Simulation summary

Compound & Case & Method & Remark & E_des of the etch product [eV] \\
\hline
NiCl₂(101̄4) with a single NiCl₂ unit added & reaction NiBr2* → NiBr2(g) at the added Ni atom (originally bonded to 4 Cl), 1.44 nm² cell & rev-vdW-DF2//r²SCAN+rVV10 & not checked against measurements; its electronic state is in doubt & 1.08 \\
(101̄4) MnCl₂ & reaction Mn(NH2)* + Cl* → Mn vacancy + MnCl(NH2)(g) at a top Mn atom (originally bonded to 5 Cl), 1.58 nm² cell & ωB97M-V//r²SCAN+rVV10 & not checked against measurements & 3.46 \\
α-AlF3(01-12) with one added AlF3 unit & reaction Al(OH)2* + F* → AlF(OH)2(g) at the added Al atom (originally bonded to 5 F), 1.92 nm² cell & r²SCAN+rVV10 & not checked against measurements & 4.24 \\
LaCl3(10-10) & reaction La(NMe2)2* + Cl* → La vacancy + LaCl(NMe2)2(g) at a top La atom (originally bonded to 8 Cl), 1.96 nm² cell & HSE06-D3(BJ)//r²SCAN+rVV10 & not checked against measurements & 4.74 \\
(110) CoF₂ & reaction Co(CH3)2* → Co vacancy + Co(CH3)2(g) at a top Co atom (originally bonded to 5 F), 1.25 nm² cell & rev-vdW-DF2//r²SCAN+rVV10 & not checked against measurements; its electronic state is in doubt & 1.85 \\
fivefold-coordinated site on ScF₃(100) & reaction Sc(N2H4)* + 3 F* → Sc vacancy + ScF3(N2H4)(g) at a top Sc atom (originally bonded to 5 F), 1.62 nm² cell & HSE06-D3(BJ)//r²SCAN+rVV10 & not checked against measurements; includes a rearrangement of the surface; the vacancy's form may be peculiar to r2SCAN+rVV10 & 6.28 \\